Sn5Ge7 [P2, monoclinic], neutral vacancy on the tin sublattice (V_Sn) (site 4 of 4), supercell size: 24 atoms, chemical potential limit: Sn-rich by r²SCAN -> formation energy E_f 2.73 eV
AgCu2 [Fd-3m, cubic], neutral copper-on-silver antisite (Cu_Ag), supercell size: 48 atoms, chemical potential limit: Cu-rich by r²SCAN -> formation energy E_f 0.61 eV
Ag3Cu4 [R3, rhombohedral], neutral vacancy on the copper sublattice (V_Cu) (site 1 of 2), supercell size: 28 atoms, chemical potential limit: Ag-rich by r²SCAN -> formation energy E_f 1.00 eV
In2Al3PAs4 [R3m], neutral Al vacancy (next to 3 As and 1 P), 40-atom cell, from the pure elements by r²SCAN -> formation energy E_f 4.28 eV
Ru2PtCuAl2 [Cmmm, orthorhombic], neutral aluminum-on-copper antisite (Al_Cu), 24-atom supercell, referenced to the pure elements by PET-OMAD-S (machine-learned potential) -> formation energy E_f -2.45 eV
GaAlNP [Pmn21, orthorhombic], neutral gallium-on-phosphorus antisite (Ga_P), 32-atom supercell, referenced to the pure elements by r²SCAN (remark: doubtful: it includes the strain energy of another functional's geometry) -> formation energy E_f 2.62 eV
VMo3N4 [P-6m2, hexagonal], neutral vacancy on the nitrogen sublattice (v_N) (next to 3 Mo and 3 V), 32-atom supercell, referenced to the pure elements by PBEsol -> formation energy E_f 2.95 eV
In4P3Sb [Pmm2, orthorhombic], neutral vacancy on the phosphorus sublattice (V_P) (site 2 of 2), 32-atom supercell, referenced to the pure elements by PET-OMat-S (machine-learned potential) -> formation energy E_f 1.96 eV
Hf3Ti2C2N3 [R-3m, rhombohedral], neutral titanium-on-hafnium antisite (Ti_Hf) (next to 6 N), 40-atom supercell, referenced to the pure elements by r²SCAN -> formation energy E_f 0.01 eV
ZrNb2N3 [R32, rhombohedral], neutral niobium-on-zirconium antisite (Nb_Zr), 48-atom supercell, referenced to the pure elements by HSE06 (remark: doubtful: it includes the strain energy of another functional's geometry) -> formation energy E_f 1.04 eV
Rb2TlInO4 [P2/m, monoclinic], neutral vacancy on the rubidium sublattice (V_Rb) (site 2 of 2), 32-atom supercell, referenced to the pure elements by PBEsol -> formation energy E_f 2.84 eV
Cd8S7Se [Pmm2, orthorhombic], neutral sulfur-on-cadmium antisite (S_Cd) (site 5 of 6), 32-atom supercell, referenced to the pure elements by HSE06 (remark: doubtful: it includes the strain energy of another functional's geometry) -> formation energy E_f 3.63 eV
YCo3Ga2 [P6/mmm], neutral Ga interstitial, 36-atom cell, from the pure elements by HSE06 (remark: doubtful: it includes the strain energy of another functional's geometry) -> formation energy E_f 1.07 eV
V3W5 [P4/mmm, tetragonal], neutral vacancy on the tungsten sublattice (v_W) (next to 5 V and 9 W), supercell size: 32 atoms, chemical potential limit: V-rich by PET-OMat-S (machine-learned potential) -> formation energy E_f 3.65 eV
V5Al2C3 [R-3m, rhombohedral], neutral vacancy on the aluminum sublattice (v_Al), 40-atom supercell, referenced to the pure elements by r²SCAN -> formation energy E_f 3.13 eV
SnGe5N8 [I-4, tetragonal], neutral tin-on-germanium antisite (Sn_Ge) (site 2 of 2), 28-atom supercell, referenced to the pure elements by HSE06 (remark: doubtful: it includes the strain energy of another functional's geometry) -> formation energy E_f 0.59 eV
BaPdGa6 [P4/mmm, tetragonal], neutral palladium-on-gallium antisite (Pd_Ga) (next to 3 Ga and 2 Pd), 32-atom supercell, referenced to the pure elements by HSE06 (remark: doubtful: it includes the strain energy of another functional's geometry) -> formation energy E_f -0.08 eV
Ba3CaIr2O9 [P-3m1, trigonal], neutral nitrogen interstitial (N_i), 30-atom supercell, referenced to the pure elements by r2SCAN+rVV10 (remark: doubtful: it includes the strain energy of another functional's geometry) -> formation energy E_f 2.71 eV
La3Ru2Sn7 [P2/m, monoclinic], neutral vacancy on the lanthanum sublattice (V_La) (next to 4 Ru and 10 Sn), 24-atom supercell, referenced to the pure elements by optB88-vdW (remark: doubtful: it includes the strain energy of another functional's geometry) -> formation energy E_f 3.32 eV
LaCu4AsP2 [P4/nmm, tetragonal], neutral copper-on-lanthanum antisite (Cu_La), 32-atom supercell, referenced to the pure elements by HSE06 (remark: doubtful: it includes the strain energy of another functional's geometry) -> formation energy E_f 4.82 eV
SnGe2Si4 [Imm2, orthorhombic], neutral silicon-on-germanium antisite (Si_Ge) (next to 2 Ge and 2 Sn), 28-atom supercell, referenced to the pure elements by vdW-DF2 (remark: doubtful: it includes the strain energy of another functional's geometry) -> formation energy E_f -0.04 eV
RuRh2Co [P4/mmm, tetragonal], neutral rhodium-on-ruthenium antisite (Rh_Ru), 32-atom supercell, referenced to the pure elements by r²SCAN -> formation energy E_f -0.06 eV
Ag5PS4Cl2 [Cm, monoclinic], neutral native silver interstitial (Ag_i), 36-atom supercell, referenced to the pure elements by MACE-MPA-0 (machine-learned potential) -> formation energy E_f 0.46 eV
MgScPdNi [F-43m, cubic], neutral palladium-on-nickel antisite (Pd_Ni), 32-atom supercell, referenced to the pure elements by r²SCAN -> formation energy E_f -1.12 eV